Task: estimate the MACE-MPA-0 (machine-learned potential) result for In2HgSc (P4/mmm).
Answer: bulk modulus K 59 GPa